gas-phase ion-pair formation e⁻ + TaCl3(NMe2) → TaCl2(NMe2)⁺ + Cl⁻ + e⁻
functional: ωB97M-V//ωB97X-D3(BJ)
remark: not checked against measurements
thermochemical threshold energy at 0 K: 7.53 eV

gas-phase dissociative ionization e⁻ + RhCp(CO)(NMe3) → RhCp(NMe3)⁺ + CO + 2 e⁻
functional: PBE0-D3(BJ)//ωB97X-D3(BJ)
remark: not checked against measurements
thermochemical threshold energy at 0 K: 7.75 eV